DFT results

Task: estimate the r2SCAN meta-GGA result for HfPbCl6 (#51) (remark: doubtful).
Answer: density of states within about 0.4 eV of the Fermi level 0.292 states/eV per atom

Task: estimate the r2SCAN meta-GGA result for TiTa2Nb2Ru5 (P4/mmm) (+1.5% biaxial strain in the (001) plane).
Answer: density of states within about 0.2 eV of the Fermi level 0.918 states/eV per atom, energy relative to the unstrained cell 7.256 meV/atom and mean in-plane stress, positive in tension 4.970 GPa